Calculated properties

With r²SCAN, we obtain for YScNb3C4 (space group Cm) a lattice constant a of 10.66 Å, a lattice constant b of 3.208 Å, a lattice constant c of 8.092 Å, a density of 6.258 g/cm³, a mean distance to the nearest neighbour of 2.192 Å and a β of the conventional cell of 118.0 °.
With r²SCAN+D3(BJ), we obtain for Nb2CSe2 (space group R-3m) (-2% isotropic strain within the (0001) plane) a lattice constant a of 3.254 Å, a lattice constant c of 27.51 Å, a density of 7.025 g/cm³, a mean distance to the nearest neighbour of 2.373 Å, a shortest distance from Se to its first shell of neighbours of 2.607 Å and a longest distance from Se to its first shell of neighbours of 2.607 Å.
With r²SCAN, we obtain for BaSrMg2Si2 (space group P4mm) a lattice constant a of 4.592 Å, a lattice constant c of 7.723 Å, a density of 3.362 g/cm³, a mean distance to the nearest neighbour of 2.998 Å, a shortest distance from Si to its first shell of neighbours of 2.795 Å and a longest distance from Si to its first shell of neighbours of 2.811 Å.
With r²SCAN, we obtain for Ni8AuInSn2 (space group P3m1) (at 16 GPa) a lattice constant a of 4.078 Å, a lattice constant c of 10.32 Å, a density of 11.38 g/cm³, a mean distance to the nearest neighbour of 2.465 Å, a shortest distance from In to its first shell of neighbours of 2.577 Å and a longest distance from In to its first shell of neighbours of 3.018 Å.
With r²SCAN, we obtain for WMoRuNi (space group Pmm2) (+1.6% uniaxial strain along [010]) a lattice constant a of 2.740 Å, a lattice constant b of 4.391 Å, a lattice constant c of 4.664 Å, a density of 13.01 g/cm³, a mean distance to the nearest neighbour of 2.654 Å and a shortest distance from W to its first shell of neighbours of 2.682 Å.
With r²SCAN, we obtain for In6Al2Sb3As5 (space group R3m) (P = 4 GPa) a lattice constant a of 4.274 Å, a lattice constant c of 83.98 Å, a density of 5.559 g/cm³, a mean distance to the nearest neighbour of 2.581 Å, a shortest distance from In to its first shell of neighbours of 2.579 Å and a longest distance from In to its first shell of neighbours of 2.762 Å.
Calculations on LaLuP2 (space group R-3m) with r²SCAN yield a lattice constant a of 4.103 Å, a lattice constant c of 20.07 Å, a density of 6.400 g/cm³ and a mean distance to the nearest neighbour of 2.863 Å.
With HSE06, we obtain for Ba2Sb3AsP2 (space group P1) a lattice constant a of 5.210 Å, a lattice constant b of 7.408 Å, a lattice constant c of 7.487 Å, a density of 5.221 g/cm³ and a mean distance to the nearest neighbour of 2.634 Å.
Calculations on Cd5S4Se (space group I4/m) (+1% uniaxial strain along [001]) with r²SCAN yield a lattice constant a of 8.681 Å, a lattice constant c of 5.567 Å, a density of 6.089 g/cm³, a mean distance to the nearest neighbour of 2.697 Å, a shortest distance from S to its first shell of neighbours of 2.679 Å and a longest distance from S to its first shell of neighbours of 2.784 Å.
With r²SCAN, we obtain for ScTa6Nb2 (space group P-3m1) (-1% uniaxial strain along [11-20]) a lattice constant a of 4.711 Å, a lattice constant c of 8.748 Å, a density of 13.10 g/cm³, a mean distance to the nearest neighbour of 2.811 Å, a shortest distance from Nb to its first shell of neighbours of 2.756 Å and a longest distance from Nb to its first shell of neighbours of 2.926 Å.
With HSE06+D3, we obtain for OsO4 (space group I-42m) (P = 1 GPa) a lattice constant a of 4.478 Å, a lattice constant c of 8.016 Å, a density of 5.252 g/cm³, a mean distance to the nearest neighbour of 1.700 Å, a shortest distance from O to its first shell of neighbours of 1.700 Å and a longest distance from O to its first shell of neighbours of 1.700 Å. Experiment gives OsO4 (C2/c) at ambient pressure a density of 5.1 g/cm³.
With r²SCAN, we obtain for Y6C2N (space group C2/m) a lattice constant a of 15.88 Å, a lattice constant b of 3.587 Å, a lattice constant c of 7.310 Å, a density of 4.721 g/cm³, a mean distance to the nearest neighbour of 2.451 Å and a β of the conventional cell of 105.0 °.
With r²SCAN, we obtain for Pd2Ge (space group P4/nmm) (-2.4% isotropic strain within the (001) plane) a lattice constant a of 3.717 Å, a lattice constant c of 6.548 Å, a density of 10.48 g/cm³, a mean distance to the nearest neighbour of 2.458 Å, a shortest distance from Pd to its first shell of neighbours of 2.425 Å and a longest distance from Pd to its first shell of neighbours of 3.046 Å. Experiment gives unstrained Pd2Ge (Fe2P type, P-62m) a density of 10.69 g/cm³ (X-ray density).
With r²SCAN, we obtain for Pb3SnSe2Te2 (space group P4/mmm) a lattice constant a of 4.463 Å, a lattice constant c of 12.71 Å, a density of 7.565 g/cm³, a mean distance to the nearest neighbour of 3.143 Å, a shortest distance from Te to its first shell of neighbours of 3.156 Å and a longest distance from Te to its first shell of neighbours of 3.189 Å.
With r²SCAN, we obtain for MnFe5Pd2 (space group Pmmm) (-2% isotropic strain within the (001) plane) a lattice constant a of 4.052 Å, a lattice constant b of 4.106 Å, a lattice constant c of 6.332 Å, a density of 8.623 g/cm³, a mean distance to the nearest neighbour of 2.547 Å and a shortest distance from Fe to its first shell of neighbours of 2.513 Å.
With r²SCAN, we obtain for CrCoPt6 (space group P4mm) (+1% biaxial strain in the (001) plane) a lattice constant a of 3.925 Å, a lattice constant c of 7.684 Å, a density of 17.98 g/cm³, a mean distance to the nearest neighbour of 2.737 Å, a shortest distance from Cr to its first shell of neighbours of 2.753 Å and a longest distance from Cr to its first shell of neighbours of 2.775 Å.